DFT results

Compound	Symmetry	Case	Functional	Remark	Result	measured
GeS2 (germanium disulphide)	P42/nmc	sheet, 4 layers	PBE+D3(BJ)	doubtful	hole mass (harmonic mean over directions) 0.696 m_e	-
β-tungsten diphosphide(010) slab	-	11.2 Å film	PBE	-	density of states within about 0.2 eV of the Fermi level 0.381 states/eV per atom	-
GeSi5N8	Pm	neutral nitrogen-site vacancy (site 1 of 8), 28-atom cell	PBE	doubtful	net spin moment of the cell 1 μB	-
alpha′-Ag3In	Pm-3m	-	PBE	-	density of states within about 0.4 eV of the Fermi level 0.320 states/eV per atom	-
B20 ruthenium monosilicide(001) slab	-	7.0 Å film	LDA	-	work function 4.99 eV	-
silver germanide (Ag3Ge)	P-6m2	-	LDA	-	volume 16.3 Å³/atom	-
Hf5Zr	P-6m2	Sc substituting for Hf (site 2 of 3), 1 in 20	PBEsol	-	substitution energy -0.13 eV	-
cubic indium digermanate	-	neutral germanium-site vacancy, 44-atom cell	PBE	-	net spin moment of the cell 4 μB; largest spin moment on one atom 0.422 μB	-
Nb2CS2	-	sheet	PBEsol	-	lattice constant a 3.240 Å; height between the outermost atoms 5.641 Å	-
AsP3Nb4O16	P1	-	PBE	-	theoretical band gap 2.23 eV	-
Sn2S3Se	Ima2	-	PBE	-	formation energy -0.35 eV/atom	-
NaLaOSe(11-20) slab	R3m	16.0 Å film	PBE0@PBE	-	electron affinity 1.67 eV	-
Se	P3121	Bi substituting for Se, under +3% of biaxial strain in the (0001) plane, 1 in 27	r2SCAN	-	theoretical widest gap near the Fermi level 0.233 eV; theoretical gap between filled and empty levels 0.000 eV	undoped Se (P3121): band gap = 1.8 eV (298 K)
Ge (germanium)	-	-	r2SCAN	-	theoretical band gap 0.38 eV	-
SnPbO2	P4/nmm	-	rev-vdW-DF2	-	volume 19.3 Å³/atom	-
NaSnSb	P63mc	neutral Sn vacancy, 24-atom cell, from the pure elements	PBEsol	doubtful	formation energy 1.13 eV	-